DFT results

(110) orthorhombic TiMoGe2Si2 surface (#22), 4.2 Å film | SevenNet-0 (machine-learned potential) | E_surf: 0.9 J/m²
(010) monoclinic GaAlO3 surface (#9), 5.6 Å film | r²SCAN | E_surf: 1.2 J/m²
(010) orthorhombic ordered Hf0.5Zr0.5O2 surface (#59), 3.6 Å film | PBEsol | E_surf: 1.0 J/m²
Ti2GeSi3 (P2/c), (001) surface, 8.6 Å film | PBEsol | E_surf: 2.0 J/m²
(11-20) trigonal CdNiO2 surface (#156), 6.5 Å film | PBE (remark: doubtful: it includes the strain energy of another functional's geometry) | E_surf: 0.6 J/m²
(001) C49 titanium disilicide surface (#63), 7.1 Å film | PBEsol | E_surf: 1.9 J/m²
stishovite (SiO2) (P42/mnm), (110) surface, 8.9 Å film | MACE-MPA-0 (machine-learned potential) | E_surf: 1.1 J/m²; vs expt.: SiO2 (amorphous): mean surface energy = 0.26 J/m² (296 K, total surface energy, anhydrous, heat of solution)
(100) orthorhombic ordered Mg0.2Zn0.8S surface (#44), 7.6 Å film | PBEsol | E_surf: 0.5 J/m²
(0001) rhombohedral ZnGaAl surface (#166), 6.9 Å film | PET-OMAD-S (machine-learned potential) | E_surf: 0.7 J/m²
Zr4CAs4 (I4/mmm), (100) surface, 4.6 Å film | PET-OMat-S (machine-learned potential) | E_surf: 0.6 J/m²
(001) orthorhombic HfZr2N3 surface (#71), 4.8 Å film | PBE (remark: doubtful: it includes the strain energy of another functional's geometry) | E_surf: 2.6 J/m²
(010) monoclinic Cu3Al surface (#11), 4.0 Å film | EAM (force field) | E_surf: 1.5 J/m²
(001) tetragonal PtPd2 surface (#139), 11.9 Å film | EAM (force field) | E_surf: 1.4 J/m²
(11-20) w-boron nitride surface, 12.8 Å film | non-SCC DFTB+LJ (tight binding) | E_surf: 1.5 J/m²
InGaSe2 (P4/mmm), (110) surface, 11.5 Å film | vdW-DF-C09 (remark: doubtful: it includes the strain energy of another functional's geometry) | E_surf: 0.4 J/m²
(11-20) hexagonal HfMoN2 surface (#187), 5.9 Å film | PET-OMat-S (machine-learned potential) | E_surf: 1.1 J/m²